Calculated properties

- InAlN₂ (Pmn2₁), (100)-oriented surface, 4.9 Å thick film: HSE06@PBE calculated direct band gap 1.860 eV; vs experiment: Al0.5In0.5N (alloy, wurtzite, P63mc): optical gap 2.56 eV (film, sputtered on sapphire, degenerate n-type 10^20-10^21 cm-3, Burstein-Moss shifted)
- HfNbO4 (P-4m2), In substituting for Nb, 1 in 4: DFT (PBEsol) substitution energy E_sub 0.54 eV
- CoCu (P-6m2): PET-OMat-S (machine-learned potential) V/N 11.3 Å3/atom
- Mo₂ReS₃Se₃ (Cm), two-dimensional structure, 2 layers thick: vdW-DF2 (remark: doubtful: the average over energy may be far from the value at the Fermi level itself, and can even change the other way) near-Fermi-level density of states (DOS, window half-width ≈ 0.2 eV) 0.571 states/eV per atom